{"compound": "B at the Ru(0001)/bilayer graphene coincidence interface", "system": "most open Ru site, substitutional, solute density 1 per 0.82 nm², matching ratio 13:16 surface cells, θ = 13.9°, graphene strain of -1% and -1%", "method": "r2SCAN+rVV10", "remark": "not checked against measurements; an idealized interface, with no sites tried inside the graphene", "segregation energy with respect to the interstitial solute in bulk Ru (negative if bound) [eV]": -0.75}
{"compound": "unmodified gold (111)", "system": "ordered monolayer of the amine C18H39N (R-NH2 → RNH2*, R = octadecyl)", "method": "r2SCAN+rVV10 on rev-vdW-DF2 geometries", "remark": "this kind of calculation missed its lab check; without the herringbone reconstruction; at one density or more, not every molecule is bonded to the surface", "energetically most favorable coverage on a per-molecule basis (out of 3.92, 4.58 and 5.49) [molecules/nm²]": 5.49}
{"compound": "wurtzite GaN", "space_group": "P63mc", "system": "Al on Ga's site next to interstitial N, charge +3, C3v symmetry, local vibrational mode: the 6th highest of 6, shared by the defect's Al and N, 2-fold degenerate, in a phonon gap", "method": "DFT-r2SCAN", "remark": "its lab check passed, but had no case like this", "change in harmonic vibrational frequency on ¹⁵N labelling of the ¹⁴N atom of the defect [1/cm]": -2.1}
{"compound": "amorphous SiO₂ with 4.1 F/nm²", "system": "ligand transfer F* + AlH(CH3)2 → H* + AlF(CH3)2, which hands H to a top Si atom (originally bonded to 3 O and 1 F), surface unit cell of 1.45 nm²", "method": "RPBE//r2SCAN+rVV10", "remark": "not checked against measurements; one patch of a glass that a learned potential made; the surface is metastable, as it has a lower form", "E_ads before reaction (negative = bound) [eV]": 0.05, "energy of reaction between the separated reactants and the separated products [eV]": -0.60, "energy change from the separated reactants to the products as adsorbed, desorption not included [eV]": -0.43, "E_des of the gaseous product [eV]": -0.18}